Simulation summary

r2SCAN run on Ag2CaS2(11-20) slab (space group P-3m1, No. 164), 10.3 Å thin film finished: ionization potential (IP) = 4.93 eV
LDA run on MoTaSi(001) slab (space group Pnma, No. 62), 8.0 Å thin film (remark: doubtful: it includes the strain energy of another functional's geometry) finished: E_surf = 2.76 J m⁻²
HSE06 run on ilmenite-type ZnGeO3 (space group R-3) finished: calculated band gap = 4.41 eV
rMS-RPBEl run on Cu4Al2InBS8 (space group C2) finished: median energy of optical excitations = 5.995 eV
mTASK run on ZnBa2O3 (space group C2/c, No. 15), substitutional Mn on the Zn site, sublattice concentration 1/4 (remark: doubtful: differences from other cells or methods may come from unequal k-meshes, smearings or other settings) finished: maximum atom-resolved spin moment = 4.506 μB
HSE06 run on Ga5Mn (space group I4/mcm, No. 140), substitutional Zn on the Ga site (9-fold site), sublattice concentration 1/20 finished: near-Fermi-level density of states (DOS, window half-width ≈ 0.4 eV) = 0.342 states/eV per atom, spin polarisation in the vicinity of the Fermi level = -35.98 %, total magnetic moment per cell = 12.57 μB, maximum atom-resolved spin moment = 3.499 μB
r2SCAN run on PbCl2-type calcium fluoride, substitutional Na on the Ca site, sublattice concentration 1/8 finished: substitution energy = 7.35 eV
SG4 run on In3GaBi4 (space group P-43m), Al substituting for Ga, 1 in 4 (remark: doubtful: it includes the strain energy of another functional's geometry) finished: substitution energy = 0.21 eV